Calculated properties

When an V self-adatom on V(110) is calculated with PBEsol (remark: functionals disagree on its spin), the closest V separation at the diffusion saddle point (lowest-barrier hop) is 2.23 Å, the adatom z coordinate at the saddle point of the easiest hop, with the clean surface's topmost atom at z = 0 is 1.70 Å, the Bader charge in the transition state (TS) of the easiest hop is 0.05 e and the abs(μ<sub>spin</sub>) on the adatom (Hirshfeld, easiest-hop saddle) is 1.68 Bohr magnetons.